Simulation summary

HSE run on Al in place of Hf in a stack of (010) monoclinic HfO2 between (001) TiN electrodes, 3.3 Å from the electrode's outer plane at interface 1, in the monoclinic HfO2, at a site bonded to 7 O, 9.4×10¹³ per cm² (remark: one site in one model; only its sign was checked against measurements) finished: shift in electron barrier height (positive if the EWF increases) = 0.08 eV